{"formula": "ordered Ba0.5Sr0.5Al4", "sg": "Cmmm", "case": "+1.6% uniaxial strain along [100], other dimensions held", "xc": "SevenNet-0 (machine-learned potential)", "lowest optical phonon at the zone centre (negative if imaginary) [cm⁻¹]": 35.38}